Computed values

crystal; space group; case; functional; remark; electron effective mass m* [m_0]; measured
ordered Zr₀.₅Hf₀.₅O₂; #4; -; TPSS; -; 1.40; -
SrCaSi; #62; +1% biaxial strain in the (001) plane; r²SCAN; -; 0.28; -
Ga₆PAs₅; #156; -; r²SCAN; -; 0.07; -
MoAsBr; #160; -; LDA; -; 0.42; -
GaVC₂; #156; -2.25% uniaxial strain along [0001], other dimensions held; GGA-PBE; -; 9.11; -
ScGaAl₂O₆; #146; -; GGA-PBEsol; -; 0.47; -
cuprite (Cu₂O); -; +1.2% biaxial strain in the (001) plane; PBEsol+D3(BJ); -; 0.90; unstrained Cu2O (cuprite, Pn-3m): electron mass = 0.99 m_e (polaron mass, uncorrected)
MoSeS; #164; -; rev-vdW-DF2; -; 0.64; -
CaZn2S2Te; Imm2; -; GGA-PBEsol; -; 0.19; -
LiAlBr₄; #65; -; LDA; -; 0.31; -
ordered Hf₀.₂₅Zr₀.₇₅O₂; #21; -; r2SCAN+D3(BJ)-ATM; -; 0.66; -
Au₂BiScO₄; #164; on the lattice of Au2BiGaO4; mBJ; -; 0.52; -
LaYO3; C2/m; -2% biaxial strain in the (001) plane; r²SCAN; doubtful; 1.35; -
HgB₂TiO₆; #148; -; RPBE; -; 1.07; -
In2SiGeO7; Cm; +1.6% uniaxial strain along [001], other dimensions held; GGA-PBE; -; 0.29; -
InGaO₃; #8; -; AM05; -; 0.15; -